DFT results

HfZr₂O (Pnna, orthorhombic), neutral native Zr interstitial (Zrᵢ), 32-atom simulation cell by HSE06 → mean density of states in a window of roughly ±0.4 eV centred on EF 0.419 states/eV per atom
La₅Ir₂Zn₅ (C2/m, monoclinic) by PBEsol → mean density of states in a window of roughly ±0.4 eV centred on EF 0.852 states/eV per atom, Voigt–Reuss–Hill shear modulus 12.89 GPa, Young's modulus (Voigt–Reuss–Hill average) 36.02 GPa, Poisson's ratio (Hill) 0.398, longitudinal sound speed in the polycrystalline material 3.046 km/s, aggregate shear-wave velocity VS 1.256 km/s
ZrVRh₆ (P4/mmm, tetragonal) by r2SCAN → mean density of states in a window of roughly ±0.4 eV centred on EF 0.728 states/eV per atom
HfTi₅V₂N₄ (Pm, monoclinic), neutral native N interstitial (Nᵢ), 36-atom simulation cell by r2SCAN → mean density of states in a window of roughly ±0.4 eV centred on EF 0.519 states/eV per atom
L12 TaCo3 (Pm-3m), Mg substituting for Ta, 1 in 8 by r2SCAN → mean density of states in a window of roughly ±0.4 eV centred on EF 0.959 states/eV per atom
TiMoC (R3m, rhombohedral), Cr atom occupying a Mo lattice site (Cr(Mo)) (site 2 of 2), 1 of 8 replaced by r2SCAN → mean density of states in a window of roughly ±0.4 eV centred on EF 0.709 states/eV per atom
Y₂Ni₄SnGe₃ (P4̄m2, tetragonal), neutral Ge-on-Ni antisite defect (Ge(Ni)) (site 2 of 3), 30-atom simulation cell by rVV10 → mean density of states in a window of roughly ±0.4 eV centred on EF 0.487 states/eV per atom
β′-TiCu₄ by LDA (VWN) → mean density of states in a window of roughly ±0.4 eV centred on EF 0.564 states/eV per atom
Mo₅RuAgAl (Pmm2, orthorhombic), neutral Ag vacancy (V(Ag)), 32-atom simulation cell by r2SCAN (remark: doubtful: the average over energy may be far from the value at the Fermi level itself, and can even change the other way) → mean density of states in a window of roughly ±0.4 eV centred on EF 0.614 states/eV per atom
Rh₃NiGa₂ (P4/mmm, tetragonal) by r2SCAN → mean density of states in a window of roughly ±0.4 eV centred on EF 0.513 states/eV per atom, spin polarization ratio near the Fermi energy -51.56 %, highest spin moment of any atom 1.029 μB
SrCu (P6₃/mmc, hexagonal), Zn atom occupying a Cu lattice site (Zn(Cu)) (site 2 of 2), 1 of 16 replaced by PBEsol (remark: doubtful) → mean density of states in a window of roughly ±0.4 eV centred on EF 0.628 states/eV per atom
Sr2Ir3Rh (R-3m), neutral Ir vacancy, 24-atom cell by PBEsol → mean density of states in a window of roughly ±0.4 eV centred on EF 1.018 states/eV per atom